Simulation summary

[non-SCC DFTB (tight binding)] 6H-silicon carbide (P6₃mc), started as P63mc (form 2): total energy with respect to the P63mc structure (form 1) = -2.67 meV per atom